Calculated properties

Crystal & Functional & Energy from the start [eV] \\
\hline
Si: silicon with 2 B added and 3 Si removed, in charge state −2, structure 3c2d42 & PBEsol & -0.28 \\